Simulation summary

## β-cobalt aluminide
DFT (LDA) results
density of states within about 0.2 eV of the Fermi level: 0.408 states/eV per atom
mean Fermi velocity: 3.334 10⁵ m/s

## AlBN2 (No. 156)
rev-vdW-DF2 results
electron effective mass: 0.51 m_e

## CSi7 (No. 146)
GFN1-xTB (tight binding) results
volume: 17.3 Å³/atom

## Fe (iron) (No. 225)
WC results
remark: doubtful
density of states within about 0.2 eV of the Fermi level: 1.605 states/eV per atom
mean Fermi velocity: 3.784 10⁵ m/s

## SnTe (Cmcm), -1.5% uniaxial strain along [100]
rev-vdW-DF2 results
remark: doubtful: the gap is so narrow that the bands may be crossed or inverted
calculated smallest direct gap: 0.462 eV
measured: unstrained SnTe (Fm-3m): band gap 0.18 eV

## PbSc2TiO6 (No. 155), external pressure of 6 GPa
DFT (LDA) results
hole mass (harmonic mean over directions): 4.132 m_e

## hexagonal niobium diboride, +2% strain along [0001], no Poisson relaxation
SevenNet-l3i5 (machine-learned potential) results
remark: without LO-TO splitting
highest zone-center phonon: 790 cm-1

## NaMnBi (No. 129), +0.75% isotropic strain within the (110) plane
DFT-PBE results
magnetic moment: 0.00 μB/atom

## ScGaN2 (No. 156)
AM05 results
formation energy: -1.20 eV/atom

## MnCoPd3Pt3 (No. 25), applied [010]–[100] shear of +6.75%
DFT (LDA) results
density of states within about 0.2 eV of the Fermi level: 1.320 states/eV per atom
spin polarisation near the Fermi level: -38.29 %
largest spin moment on one atom: 3.729 μB

## Ti2PdAg (No. 25)
MACE-MPA-0 (machine-learned potential) results
remark: without LO-TO splitting
highest zone-center phonon: 213 cm-1

## WMoRuO9 (No. 99)
DFT-PBE results
remark: doubtful
density of states within about 0.4 eV of the Fermi level: 0.307 states/eV per atom